DFT results

Calculations on an As vacancy with added H near the interface of Al2O3 on cation-terminated In0.5Ga0.5As(001) (7.9 Å into the In0.5Ga0.5As from interface 1, the upper cation-terminated (001) face of In0.5Ga0.5As against Al2O3) with HSE (remark: one site in one model; one charge is only metastable; this method missed its lab check) yield an E<sub>t</sub> − E<sub>v</sub> (+1/0), In<sub>0.5</sub>Ga<sub>0.5</sub>As of -0.16 eV.